DFT results

Compound; Space group; Case; Theory; Remark; Result
Cd2SnO4; Pbam; tin-site gold, 1 of 4 replaced; PBEsol+U; doubtful; "net magnetic moment of the simulation cell (spin only) 0.438 μ_B; largest single-site spin moment (m_max) 0.156 μ_B"
CsNpAgS3; Cmcm; neutral Cs vacancy, 36-atom cell; GGA-PBEsol; -; maximum atomic displacement in the host lattice 0.246 Å
Ge7S2Se2Te3; Cm; -; HSEsol; -; "calculated max. energy gap near EF 0.576 eV; calculated energy gap between occupied and unoccupied states 0.576 eV"
ordered MgS0.2Se0.8; Immm; sulfur-site phosphorus, 1 of 7 replaced; HSE; -; "a 3.844 Å; unit-cell edge length b 5.421 Å; length of lattice vector c 19.08 Å; mean distance between the dopant and its 6 nearest neighbours 2.690 Å; atomic volume change ΔΩ/Ω0 0.278 %"
TaCu; P4/nmm; -; AM05; -; "DOS within ~0.2 eV of EF 0.762 states/eV per atom; ⟨vF⟩ 4.524 10⁵ m/s"
Ca2Au3InGa4; P-4m2; gallium-site cadmium (site 1 of 3), doped with 12.5% cadmium; r²SCAN; -; "a 4.286 Å; length of lattice vector c 11.48 Å; mean distance between the dopant and its 4 nearest neighbours 2.761 Å; atomic volume change ΔΩ/Ω0 1.820 %"
Ca4S3; R-3m; (10-11) surface, 10.2 Å film; GGA-PBEsol; -; WF 3.72 eV
rock-salt SrO; Fm-3m; strontium-site rhodium, 1 of 27 replaced; r²SCAN; doubtful: a missing or small moment may come from starting with too little spin, or none; "net magnetic moment of the simulation cell (spin only) 1 μ_B; largest single-site spin moment (m_max) 0.941 μ_B"
Sc2SbBi (0 1 0); Pbcm; d_slab = 3.6 Å; LDA; -; ionisation energy 5.27 eV
AgBi2SbTe4; I4/mmm; -; HSE; -; atomic volume 31.0 A^3/atom
Hf4TaSSe9; P1; -; rVV10; -; DOS within ~0.4 eV of EF 0.280 states/eV per atom
CaMn2NAs; Cmcm; neutral nitrogen vacancy, 30-atom supercell, referenced to the pure elements; GGA-PBEsol; -; defect formation enthalpy ΔHf 3.44 eV
MoNiAs (10-10); P-62m; d_slab = 15.5 Å; HSE; -; WF 4.24 eV
Na10SrSn12; I-43m; K substituting for Na (4-fold site), 1 in 20; HSE; -; "calculated max. energy gap near EF 1.050 eV; calculated energy gap between occupied and unoccupied states 1.050 eV"
Pt6Ni5P; Immm; -; r2SCAN+rVV10; -; magnetic moment 0.46 μB per atom
Pb4SeTe3; Pmmm; Ga substituting for Pb (site 2 of 3), 1 in 16; MACE-MPA-0 (machine-learned potential); -; substitution energy 0.59 eV
In2Ga2SnO8; C2/m; neutral In-on-Ga antisite, 39-atom cell, from the pure elements; SevenNet-0 (machine-learned potential); doubtful: it relaxed to a cell whose proportions differ from the given one's by over 8%; defect formation enthalpy ΔHf 0.66 eV
Bi4SeTe5; P2/m; -; LDA; doubtful; 589 nm extinction coefficient 5.425
TiCuB; Cmcm; boron-site carbon, 1 of 10 replaced; r²SCAN; -; DOS within ~0.4 eV of EF 0.275 states/eV per atom
Ta3V3Rh2; R32; -; MACE-MPA-0 (machine-learned potential); -; atomic volume 15.4 A^3/atom
ScRhAu2; I-4m2; (100) surface, 8.1 Å film; GGA-PBEsol; -; calculated Eg 0.00 eV
Pd8AgZn2; -; thin film exposing the (010) face, ~10 Å thick, indexed on the ordered crystal's axes, outermost Pd replaced by Au; HSE; -; calculated Eg 0.00 eV
Ba2IrCuO6; Fm-3m; copper-site nickel, 1 of 4 replaced; r²SCAN; doubtful; substitution energy -1.32 eV
Mn5Os; P1; -; GGA-PBEsol; -; DOS within ~0.4 eV of EF 1.275 states/eV per atom